Calculated properties

Compound, Space group, Case, Theory, Remark, Result
C₁₄H₈N₂Se₃, Pca2₁, at 2 GPa, r2SCAN+D4, -, direction-averaged hole mass mh (harmonic mean) 3.622 mₑ
Co₃FeMn₄, P4/mmm, -, DFT (r2SCAN), doubtful, B0 163 GPa
Mn₅Ru, P-62m, -, DFT-PBEsol, -, formation energy per atom -0.01 eV per atom
Cs₃NbO₂S₂, Imm2, -, DFT-PBEsol, doubtful, direction-averaged hole mass mh (harmonic mean) 2.796 mₑ